{"compound": "vacuum-separated HfO2 (101) slab containing 8 cation planes and constructed from the non-centrosymmetric orthorhombic structure (space group Pca2_1)", "system": "c is the polar axis, no adsorbates, in-plane lattice allowed to relax, areas and surface polarity labels refer to the as-cut slab", "method": "r2SCAN+rVV10", "remark": "not checked against measurements; the film left that phase as it relaxed, and what it became depends on the search", "mean cation–O bond length for 2-coordinate O on the positively polarized surface [Å]": 2.00, "avg. Bader charge of O (CN = 2, +P surface) [e]": -1.26, "mean cation–O bond length for 3-coordinate O on the positively polarized surface [Å]": 2.10, "avg. Bader charge of O (CN = 3, +P surface) [e]": -1.30}
{"compound": "diffusion of the Si self-interstitial along the coherent interface of C54 TiSi2(001) with O-terminated α-quartz SiO2(0001)", "system": "supercell of 1:1 surface unit cells, 0.1° in-plane rotation, -2.9% and -3.4% strain applied to SiO2, indexed with a < b < c", "method": "r2SCAN", "remark": "this method missed its lab check; an idealized interface; metastable, as the host can rebuild around the defect", "energy barrier to migration along [110] [eV]": 1.26, "E_a for in-plane migration perpendicular to [110] [eV]": 1.26, "migration barrier along the easiest direction, referenced to bulk [eV]": 1.20, "migration barrier in the easiest direction minus the bulk's, plus the segregation energy [eV]": -0.37}
{"compound": "O-site vacancy in 2:1 Ga:Zn amorphous oxide (cation atomic ratio)", "system": "realization no. 5 of the 168-atom cell", "method": "HSE06 (relaxed in HSE06)", "remark": "a learned potential made the glass; not checked against measurements; a lower path may be missing", "migration energy for long-range transport measured from the global-minimum site, charge state +2 [eV]": 1.44}
{"compound": "neutral Si atom interacting with a neutral Sc atom in vacuum", "system": "pair energy minus the sum of the isolated-atom energies, lowest state found", "method": "scalar-relativistic Hartree-Fock", "remark": "not checked against measurements", "potential energy of interaction with the atoms 1.6 Å apart [eV]": 7.684, "potential energy of interaction with the atoms 1.8 Å apart [eV]": 3.895, "potential energy of interaction with the atoms 2 Å apart [eV]": 1.601, "potential energy of interaction with the atoms 2.2 Å apart [eV]": -0.034}
{"compound": "F-43m phase of SiGe with In-for-Si substitution at 6.25% of the Si positions (doping level 1.5×10²¹ cm⁻³)", "system": "long-range-ordered alloy, regularly spaced neutral dopants, constrained to the pristine r2SCAN cell, no SO coupling", "method": "r2SCAN", "remark": "not checked against measurements", "cell volume times rms matrix element of the dopant potential between valence states separated by 0.80 Å⁻¹ and lying 0.36 eV from the band edge [eV Å³]": 140}
{"compound": "4H-SiC", "space_group": "P63mc", "system": "S on Si's site, in its lowest form at each charge", "method": "HSE06", "remark": "not checked against measurements", "lowest eigenvalue of the elastic dipole tensor in charge state +2, with the Fermi level at the VBM (positive for lattice expansion) [eV]": -10.8, "intermediate principal value of the elastic dipole tensor (positive = expansive) for charge state +2, Fermi level at the VBM [eV]": -1.9, "P_1 in the +2 charge state for E_F = E_v (elastic dipole principal values ordered P_1 ≥ P_2 ≥ P_3, positive for dilatation of the crystal) [eV]": -1.9}
{"compound": "cubic Y2O3", "space_group": "Ia-3", "system": "F on O's site, charge 0, spin 1/2, about C1 symmetry, nucleus: O with 4 Y at 2.22 to 2.29 Å, 2.22 Å from the atom with the most spin", "method": "HSE06", "remark": "this charge is never the stable one", "isotropic ¹⁷O hyperfine constant A_iso [MHz]": -12.8, "uniaxial hyperfine constant b of the oxygen-17 nucleus (A∥ = a + 2b) [MHz]": -2.89, "¹⁷O quadrupolar coupling constant C_Q [MHz]": -0.96, "EFG asymmetry parameter η": 0.76, "∫(ρ↑ − ρ↓) dV over the atom's Voronoi cell [electrons]": 0.057, "s-projected spin magnetization within the atom's PAW sphere [electrons]": 0.001}
{"compound": "Si(100)-(2×1) with one Cl on each dimer atom and adsorbed XeF2", "system": "intact molecule, surface coverage 0.85 nm^-2", "method": "r2SCAN+rVV10", "remark": "at best metastable, as a reacted form is lower in r2SCAN+rVV10", "net atoms-in-molecules (Bader) charge on the adsorbate [e]": -0.03, "adsorption-induced vacuum level shift [eV]": -0.09}
{"compound": "amorphous indium gallium oxide with an atomic In:Ga ratio of 1:1", "system": "O atom (bonded to 1 In and 3 Ga; to 1 In and 2 Ga without the defect; 2.91 Å from the defect) at interstitial H (charge -1; as a hydroxyl; nearest metals Ga at 2.5 Å, Ga at 2.5 Å, Ga at 2.5 Å, In at 2.5 Å and Ga at 3.1 Å)", "method": "HSE06 on r2SCAN geometries", "remark": "such values missed their lab check; a learned potential made the glass; metals trap two of the electrons, and in HSE06 such forms are almost never as stable as charge +1; includes a lasting rearrangement of the glass", "¹⁷O quadrupolar coupling constant C_Q [MHz]": -2.12}
{"compound": "neutral Be atom interacting with a neutral Re atom in vacuum", "system": "spin treatment: unrestricted, state: lowest found", "method": "scalar-relativistic r2SCAN", "excess of α over β electrons at an interatomic distance of 0.45 Å": 1, "excess of α over β electrons at an interatomic distance of 0.5 Å": 1, "excess of α over β electrons at an interatomic distance of 0.6 Å": 1, "excess of α over β electrons at an interatomic distance of 0.7 Å": 1, "excess of α over β electrons at an interatomic distance of 0.8 Å": 1, "excess of α over β electrons at an interatomic distance of 0.9 Å": 1}
{"compound": "SiH2CH3 adsorbed on tetragonal MoSi2(110) with mixed Mo/Si termination", "method": "RPBE//rev-vdW-DF2", "remark": "the same calculation in rev-vdW-DF2 missed its lab check", "energy of formation from CH4(g), SiH4(g) and H2(g) [eV]": -0.13}
{"compound": "BN", "space_group": "F-43m", "system": "interstitial N, charge +1, spin 1, about D2d symmetry, nucleus: B with 4 N at 1.56 to 1.59 Å, 3.85 Å from the atom with the most spin, mean of 4 alike", "method": "DD-PBE0 on HSE06 geometries", "¹¹B Fermi contact term A_iso [MHz]": -0.29, "axial part b of the boron-11 hyperfine tensor (where A∥ = a + 2b) [MHz]": 0.33, "e²qQ/h for ¹¹B [MHz]": 0.36, "∫(ρ↑ − ρ↓) dV over the atom's Voronoi cell [electrons]": 0.000}
{"compound": "single Rh adatom on Rh(111) with a 3:1 Rh:Mg mixed surface layer", "method": "transition-state theory on PBEsol", "remark": "not checked against measurements; the added element's arrangement is assumed", "rate constant k_hop(25 °C) per path, easiest direction [s⁻¹]": 0.00060, "rate constant k_hop(100 °C) per path, easiest direction [s⁻¹]": 0.82, "rate constant k_hop(250 °C) per path, easiest direction [s⁻¹]": 3100, "rate constant k_hop(400 °C) per path, easiest direction [s⁻¹]": 290000}
{"compound": "*Al(C2H5)2I → *Al(C2H5)2 + *I on the Al/Sc-terminated Al3Sc(111) facet", "method": "harmonic transition-state theory on r2SCAN+rVV10//rev-vdW-DF2", "remark": "the same calculation in rev-vdW-DF2 missed its lab check on barriers; no saddle, as the path falls straight to the products", "log10 k_b (s⁻¹ per site, unit coverages) at 300 °C": 10.9, "log10 of the reactive sticking probability at 300 °C": 0.0}
{"compound": "Si-H/NH-terminated β-Si3N4(0001) (6.0 and 6.0 nm⁻², respectively)", "system": "reaction BuSH → SBu* + H* (by S-H scission, opening one of the surface's Si-N bonds; BuSH = butanethiol), A = 1.50 nm², P = 10 Pa", "method": "transition-state theory on rev-vdW-DF2//r2SCAN+rVV10", "remark": "this method missed its lab check on sticking probabilities; a lower path may exist; with estimated vibrations", "log10 of the rate constant from the adsorbed state in s⁻¹ at 250 °C": -6.4}
{"compound": "Si dangling bond (backed by three Si) near the interface of HfO2/SiO2 on Si(001) (model 2)", "system": "0.8 Å into the Si from interface 1, the upper (001) face of Si against SiO2, Fermi level at the VBM of Si, against H2 molecules", "method": "r2SCAN", "remark": "one site in one model; not checked against measurements", "defect formation energy with the hydrogen-passivated site as the starting structure, charge +1 [eV]": 1.20, "defect formation energy with the hydrogen-passivated site as the starting structure, charge 0 [eV]": 1.13, "defect formation energy with the hydrogen-passivated site as the starting structure, charge -1 [eV]": 1.68}